Crystal, Case, Method, Remark, Ta Bader charge (ground state) [e], Atoms-in-molecules (AIM) charge on Ta with the core vacancy present and its charge counted [e]
bare Ta(110) slab, "surface Ta atom (bonded to 10 Ta, and to N and F of the adsorbate; 0.2 Å above the adsorbate-free surface's top heavy atom) beside reacted NF3 (split into N (on Ta) and 3 × F (on Ta)), θ = 0.81 nm⁻²", r2SCAN on r2SCAN+rVV10 geometries, other products may be lower, 0.61, 0.04